Computed values

At the r²SCAN level, Ga2Pt3NiSc2 in P3m1, #156 shows an elastic constant (C11) of 220 GPa, an elastic constant (C12) of 146 GPa, an elastic constant (C13) of 111 GPa, an elastic constant (C33) of 222 GPa, an elastic constant (C44) of 48.4 GPa and an elastic constant (C14) of 5.7 GPa.
According to r2SCAN+U, NiCuP2O7 in C2, #5 has an elastic constant (C44) of 73.8 GPa, an elastic constant (C55) of 76.2 GPa, an elastic constant (C66) of 34.7 GPa, an elastic constant (C15) of 21.4 GPa, an elastic constant (C25) of 31.8 GPa and an elastic constant (C35) of 45.6 GPa.
According to r2SCAN+rVV10, C2H2ClN3 in Pca21 has an elastic constant (C11) of 27.7 GPa, an elastic constant (C12) of 6.9 GPa, an elastic constant (C13) of 9.7 GPa, an elastic constant (C22) of 19.3 GPa, an elastic constant (C23) of 6.0 GPa and an elastic constant (C33) of 79.9 GPa.
At the r2SCAN+U level, V6O11 in P-1, #2 shows an elastic constant (C11) of 333 GPa, an elastic constant (C12) of 147 GPa, an elastic constant (C13) of 132 GPa, an elastic constant (C22) of 355 GPa, an elastic constant (C23) of 110 GPa and an elastic constant (C33) of 330 GPa.